[revTPSS] TaNbO5 (Pmn21), (100) surface, 3.8 Å film: electron affinity = 3.84 eV
[DFT (r2SCAN)] Ta3VO10 (Amm2), N substituting for O (site 2 of 6), 10% N: calculated max. energy gap near EF = 1.222 eV, calculated energy separation between the highest filled and lowest empty states = 1.222 eV
[PET-OMat-S (machine-learned potential)] ordered Sc0.5In0.5N (R-3m): shear modulus (VRH average) = 94.38 GPa, Hill-averaged Young's modulus = 240.3 GPa, single-crystal elastic constant C11 = 342.0 GPa, single-crystal elastic constant C12 = 107.1 GPa, single-crystal elastic constant C13 = 92.45 GPa, single-crystal elastic constant C33 = 320.2 GPa
[MS2] tetragonal TiPbO3 (P4mm), neutral Pb-site vacancy, 30 atoms per supercell: calculated max. energy gap near EF = 1.139 eV, calculated energy separation between the highest filled and lowest empty states = 0.734 eV